Calculated properties

LaYZnGaGeAsO2 in R3m by r²SCAN => V/N 19 Å3/atom
In2Te in P-3m1, #164 by r²SCAN+rVV10 => V/N 34 Å3/atom
CaCu2O2 in P41212, #92 by r²SCAN+U => V/N 14 Å3/atom
Li3AgIn4Se4S4 in R3m, #160 by r²SCAN+rVV10 => V/N 20 Å3/atom
chalcopyrite CuGaTe2 in I-42d, #122 by HSE => V/N 28 Å3/atom
ZnGaAlGeAs4 in I-4, #82 by r²SCAN => V/N 23 Å3/atom
ReOs2Al3Ge2 in P4mm, #99 by r²SCAN => V/N 14 Å3/atom
LuOF in F-43m by r²SCAN => V/N 12 Å3/atom